GGA-PBE run on Mo-Sn compound MoSn2 in #180 finished: density = 9.264 g/cm³, mean distance to the nearest neighbour = 2.917 Å, lattice constant a = 5.254 Å, lattice constant c = 7.499 Å, mean distance from the Sn site to its 10 nearest neighbours = 2.991 Å
GGA-PBE run on TiTa2Nb2N5 in R3m finished: density = 10.46 g/cm³, mean distance to the nearest neighbour = 2.178 Å, mean distance from the Ti site to its 6 nearest neighbours = 2.149 Å
GGA-PBE run on MgZnIn4O8 (magnesium zinc indium oxide) in #216 finished: density = 6.102 g/cm³, mean distance to the nearest neighbour = 2.095 Å, lattice constant a = 9.032 Å, mean distance from the Mg site to its 4 nearest neighbours = 2.051 Å
GGA-PBE run on Sr2ZrTiO6 (strontium zirconium titanium oxide) in #87 finished: density = 5.178 g/cm³, mean distance to the nearest neighbour = 2.122 Å, lattice constant a = 5.681 Å, lattice constant c = 8.154 Å, mean distance from the Ti site to its 6 nearest neighbours = 1.981 Å